Computed values

When Cl$_6$NaSr$_2$Tl (space group R3) is calculated with r2SCAN+rVV10, the hull distance is 78 meV per atom, the cohesion energy is 3.89 eV per atom, the density is 3.31 g cm⁻³ and the formation energy E$_f$ calculated with spin–orbit coupling (SOC) is -2.343 eV per atom.
When MgPd$_8$Pt$_2$ (space group C2/m) is calculated with r2SCAN meta-GGA, the ⟨V$_{Bader}$⟩(Mg) is 5.2 Å3, the ⟨V$_{Bader}$⟩(Pd) is 15.8 Å3 and the ⟨V$_{Bader}$⟩(Pt) is 16.7 Å3.